amorphous phase of InGaZnO₄ (270 K/ps quench), O atom (neighbours Ga at 1.84 Å (which has 4 O), Zn at 1.94 Å (4 O), In at 2.06 Å (3 O); 2.83 Å from the defect) at an O vacancy holding one H (charge 0; as H on metal; the missing O was bonded to 2 In and 2 Zn; nearest metals Zn at 1.9 Å, In at 2.0 Å, In at 2.5 Å, Zn at 2.8 Å and In at 3.5 Å) | LAK on r²SCAN geometries (remark: a learned potential made the glass; this form is never the stable one in HSE06) | local s spin magnetization inside the PAW sphere: 0.006 electrons | p-projected spin density integrated over the atomic PAW sphere: 0.072 electrons
clean Cu(111) surface, reaction SiMe2(C2H4CF3)(NMe2) → C7H15F3NSi* + H* (by C-H scission; SiMe2(C2H4CF3)(NMe2) = (dimethylamino)dimethyl(3,3,3-trifluoropropyl)silane), lateral cell area: 0.88 nm² | optB88-vdW//r²SCAN+rVV10 (remark: not checked against measurements) | reaction energy before product desorption, relative to the separated reactants: -0.24 eV
dried amorphous SiO2, with strained, exposed Si and 1.4 free OH per nm², reaction O-H* + SiMe3(NMe2) → O-SiMe3* + HNMe2 (first ligand exchange), 1.45 nm² slab cell | RPBE//r²SCAN+rVV10 (remark: not checked against measurements; one patch of a glass that a learned potential made) | reaction energy with both reactants and products at infinite separation: -0.65 eV | product-complex energy relative to the separated reactants (products adsorbed, not yet desorbed): -0.17 eV | desorption energy of the gaseous product: -0.49 eV
a free-standing (101) film of 6 cation layers cut from rutile (P42/mnm) TiO2, 2×1 cell, with 2 × (O replaced by NH) on each face per 50 Å² cell | one-shot HSE06 on r²SCAN+rVV10 orbitals and geometries (remark: this method missed its lab check; sensitive to the arrangement of H; the k-mesh can miss a band edge) | IP (bulk VBM, average of both sides): 7.28 eV
fcc Rh asymmetric tilt GB (Σ = 5, boundary planes (430) and (100), tilt axis [001]) | DFT (r2SCAN) (remark: not checked against measurements) | work of separation per unit area: 3.78 J/m2
amorphous Si3N4 with 4.3 NH2 and 4.3 NH per nm², reaction [C11H19O2]* + Mo(CO)6 → [C11H19O2]Mo(CO)5* + CO at a full inhibitor layer of 2,2,6,6-tetramethyl-3,5-heptanedione (enol) (bound by Hthd + NH2* → C11H19O2* + NH3; 1.7 per nm²), less one molecule per cell,, 1.16 nm² cell, gas at 10 Pa | transition-state theory on rev-vdW-DF2//r²SCAN+rVV10 (remark: not checked against measurements; its edge-sharing tetrahedra may be unusually reactive; one patch of a glass that a learned potential made; the reference layer relaxed to a lower form; the slab has a lower form; with estimated vibrations) | lg(r_net / s⁻¹) per site, competing pathways excluded, T = 150 °C: -14.4 | lg(r_net / s⁻¹) per site, competing pathways excluded, T = 250 °C: -11.7 | lg(r_net / s⁻¹) per site, competing pathways excluded, T = 350 °C: -9.9
BN (F-43m), Zr on B's site, charge +1, no free-carrier scattering, 1e20 defects/cm³ | HSE06 (partly with r²SCAN force constants) + T-matrix and Boltzmann transport (remark: the same calculation in r2SCAN missed its lab check on dopants that give free carriers; the defect's scattering is probably a little low; from a small supercell, whose images affect the defect strongly) | LTC at 300 K with the defect modelled solely by changes in interatomic force constants: 316 W m-1 K-1
hydrogen-passivated Si(100)-2×1 surface with a single H on every dimer atom, surface Si atom (bonded to H and 2 Si, and to F of the adsorbate; 0.1 Å above the adsorbate-free surface's top heavy atom) beside reacted hexafluorobutadiene (split into C4F5 (on Si) and F (on Si)), surface coverage 0.85 nm⁻² | HSE06 ΔSCF on r²SCAN+rVV10 geometries (remark: its lab check passed, but had no case like this; other products may be lower) | Si 2p3/2 core-level binding energy (CLBE, from the surface's pre-adsorption vacuum level, aligned to one measured peak): 105.36 eV | silicon 2p3/2 core-electron binding energy shift (ΔCEBE) from the same level in the substrate: 1.45 eV
baddeleyite-type hafnium dioxide, Ti on the Hf site complexed with the N interstitial, lowest-energy configuration for each charge state | hybrid DFT (HSE06) (remark: not checked against measurements) | lowest of the three principal elastic dipole components, charge -1, Fermi level pinned to the VBM (positive = lattice dilation): -5.1 eV | P_2 (principal elastic dipole components ordered P_1 ≤ P_2 ≤ P_3, positive = expansive), q = -1, E_F = E_VBM: 3.7 eV | largest principal value of the elastic dipole tensor in charge state -1 with the Fermi level at the VBM (positive for lattice expansion): 6.2 eV
bare Ru(0001), Ta atom (bonded to 5 N, and to 2 Ru of the surface) of intact adsorbed Ta(NMe2)5, coverage 0.99 per nm² | r²SCAN on r²SCAN+rVV10 geometries (remark: at best metastable, as a reacted form is lower) | Ta Bader charge (ground state): 2.29 e | final-state partial charge on Ta from Bader analysis, including the charge of the core hole: 1.82 e | gain in QTAIM electron population of the adsorbate due to the core hole (exaggerates the charge transfer): 1.12
free-standing ZrO₂ slab (parent phase: non-polar orthorhombic Pbcn, orientation: (011), cation layers: 12), indices based on a 5.0 × 5.6 × 5.2 Å unit cell, bare surfaces | r²SCAN+rVV10 (remark: not checked against measurements; the Pbcn crystal isn't quite a minimum; the film left that phase as it relaxed, and what it became depends on the search) | effective coordination number (ECoN) of cation layer 1, counted from the surface (average of the two surfaces): 4.8 | effective coordination number (ECoN) of cation layer 2, counted from the surface (average of the two surfaces): 6.15 | effective coordination number (ECoN) of cation layer 3, counted from the surface (average of the two surfaces): 6.4 | effective coordination number (ECoN) of cation layer 4, counted from the surface (average of the two surfaces): 6.3 | effective coordination number (ECoN) of cation layer 5, counted from the surface (average of the two surfaces): 6.4 | effective coordination number (ECoN) of cation layer 6, counted from the surface (average of the two surfaces): 6.3
conversion of surface-bound Sc(C5H5)2Cl and Al(CH₃)₃ into surface-bound Sc(C5H5)2 and Al(CH₃)₃Cl on the Al₃Sc(111) slab with mixed Al/Sc termination | rev-vdW-DF2 (remark: this method puts whole depositions too far uphill; an adsorbate has partly split) | reaction energy at infinite separation of the adsorbed species: 0.40 eV
Ca/Si co-substituted wurtzite GaN with cation-site fractions of 4.17% Ca and 4.17% Si, 0 GPa, one Ga₄₄Ca₂Si₂N₄₈ quasirandom supercell, spatially uniform +P to −P switching through P6_3/mmc | DFT (LDA) (remark: not checked against measurements) | barrier height for polarization switching: 459.4 meV per formula unit | ΔE between final and initial polarization states, E_final − E_initial, with dopants kept on their original sites: 1.9 meV per formula unit | half the switched polarization along c: 135.5 μC cm⁻²
wurtzite AlN with Y on 33.3% of the cation sites, (0001) film at -2% biaxial strain, one quasi-random Al32Y16N48 cell | DFT-PBEsol (remark: the same calculation in r2SCAN+rVV10 missed its lab check) | in-plane optical dielectric constant (perpendicular to c): 5.69 | out-of-plane optical dielectric constant (parallel to c): 5.78
antipolar Pbca phase of HfO₂ with Co substituted on 9.38% of the cation sites and 4.69% of the O sites vacant for charge compensation, zero pressure, one Hf₂₉Co₃O₆₁ SQS | r²SCAN+rVV10 | mean Co charge state from Bader partitioning, positive for electron loss: 1.36 e | mean Hf charge state from Bader partitioning, positive for electron loss: 2.72 e | mean O charge state from Bader partitioning, positive for electron loss: -1.36 e
gas-phase reaction SeH(hmds) → Se + SiMe3(NHSiMe3), hmds: bis(trimethylsilyl)amido | CCSD(T)//PBE0-D3(BJ) (remark: not checked against measurements) | ΔH_rxn at 298 K: 107.0 kJ mol⁻¹
bare W(110), reaction C4H10O3P* + H2O → BuPO3H2 + OH* at a full inhibitor layer of butylphosphonic acid (bound by BuPO3H2 → PC4H10O3* + ½ H2; 5.4 per nm²), 1.48 nm² cell | r²SCAN+rVV10 (remark: this method missed its lab check on layers' densities and losses; other bonds change too) | reaction energy before product desorption, relative to the separated reactants: 0.43 eV | reaction energy to the fully separated products, referenced to the separated reactants: 1.85 eV | desorption energy of the gaseous by-product: 1.42 eV
TiCl₄ adsorbed on the hydroxylated (010) surface of β-Ga₂O₃ bearing 5.8 terminal OH/nm² and 5.8 bridging OH/nm², adsorbed without dissociation, 0.73/nm² | r²SCAN+rVV10 | total Bader charge summed over the adsorbate atoms, net of nuclear charge: -0.13 e | adsorption-induced change in vacuum level, ΔE_vac: 1.29 eV
amorphous Al₂O₃ bearing 7.2 OH groups per square nanometer, surface O atom (bonded to H and 2 Al; donating an H bond to Cl; 2.4 Å below the adsorbate-free surface's top heavy atom) beside intact adsorbed AlMe2Cl, surface coverage 0.90 nm⁻² | PBEsol ΔSCF on r²SCAN+rVV10 geometries (remark: its lab check passed, but had no case like this; one small patch, and a learned potential made the glass; the surface is metastable, as it has a lower form; a bond of the surface opens) | O 1s core-level binding energy (CLBE, from the surface's pre-adsorption vacuum level, aligned to one measured peak): 538.22 eV | oxygen 1s core-electron binding energy shift (ΔCEBE) from the same level in the substrate: 2.18 eV
bare NiSi(010), in the setting Pnma, whose b is the shortest axis, surface Ni atom (bonded to 4 Si, and to Cl of the adsorbate; 0.2 Å above the adsorbate-free surface's top heavy atom) beside intact adsorbed TiCl4, coverage 0.89 per nm² | r²SCAN ΔSCF on r²SCAN+rVV10 geometries (remark: its lab check passed, but had no case like this; the thin slab distorts; the surface is metastable, as it has a lower form; may be in another magnetic state; its calibration, in a metal, may not carry over; at best metastable, as a reacted form is lower) | E_B(Ni 2p3/2) (E_F = 0, calibrated to one experimental line): 853.01 eV
amorphous In-Ga mixed oxide with a molar In-to-Ga ratio of 1:2, O atom (bonded to 3 Ga at 1.83 to 2.08 Å), melt-quench model no. 2, without defects | LAK on r²SCAN geometries (remark: such values missed their lab check; a learned potential made the glass) | ¹⁷O quadrupolar coupling constant C_Q: 3.74 MHz
reaction Ir(MeCp)(cod)(g) + 9/2 CH3CH(CH3)OH(g) → Ir(s) + 9/2 CH3C(CH3)O(g) + 7 C2H4(g), cod: 1,5-cyclooctadiene | rev-vdW-DF2 (remark: this method missed its lab check, putting depositions too far uphill) | reaction energy without zero-point or thermal corrections: 5.00 eV | free energy change of the reaction at 200 °C, 1 bar of each gas: -1.13 eV | free energy change of the reaction at 300 °C, 1 bar of each gas: -2.25 eV | free energy change of the reaction at 400 °C, 1 bar of each gas: -3.37 eV
CH₃CH(CH₂)CH₃ transfer from adsorbed Al(CH₃CH(CH₂)CH₃)2Cl to the Al-terminated Al₃Ti(110) surface to leave adsorbed Al(CH₃CH(CH₂)CH₃)Cl | r²SCAN+rVV10//rev-vdW-DF2 (remark: this method puts whole depositions too far uphill) | reaction energy at infinite separation of the adsorbed species: -0.09 eV
regular network Si-O bond near the interface of a-SiO₂ with an a-La₂O₃ overlayer, 2.7 Å into the amorphous SiO2 from interface 1, total charge 0, reaction: Si-O + H2O → Si-OH + H-O | RPBE (remark: one path at one site in one model; not checked against measurements) | reaction energy ΔE_r (E_FS − E_IS): -1.41 eV